First-principles data

1. wurtzite GaN (P63mc), vacancy of Ga next to interstitial F, charge -1, spin 1/2, about C1 symmetry, nucleus: N with 4 Ga at 1.94 to 1.96 Å, 2.92 Å from the atom with the most spin: DD-PBE0 on HSE06 geometries isotropic ¹⁴N hyperfine coupling a 5.47 MHz, axial ¹⁴N hyperfine coupling b (A∥ = a + 2b) 2.18 MHz, quadrupole coupling eQVzz/h of ¹⁴N -0.10 MHz, net spin on the atom (in its Voronoi cell) 0.038 electrons
2. β-trisilicon tetranitride, B_Si-P_Si pair, charge -1, spin 1/2, about C1 symmetry, nucleus: N with 1 P at 1.71 Å and 2 Si at 1.74 to 1.75 Å, 1.71 Å from the atom with the most spin: PBEsol on HSE06 geometries (remark: this charge is never the stable one) isotropic ¹⁴N hyperfine coupling a 47.7 MHz, axial ¹⁴N hyperfine coupling b (A∥ = a + 2b) 1.92 MHz, quadrupole coupling eQVzz/h of ¹⁴N -2.69 MHz, net spin on the atom (in its Voronoi cell) 0.068 electrons
3. aluminium nitride, Alᵢ center, charge +2, spin 1/2, about C3v symmetry, nucleus: N with 4 Al at 1.87 to 1.89 Å, 5.7 Å from the atom with the most spin, mean of 3 alike: r²SCAN on HSE06 geometries (remark: this charge is never the stable one; rough, as it's sensitive to the k-mesh; in a test radical the isotropic part was over 25% off the all-electron value) isotropic ¹⁴N hyperfine coupling a 4.53 MHz, axial ¹⁴N hyperfine coupling b (A∥ = a + 2b) 0.29 MHz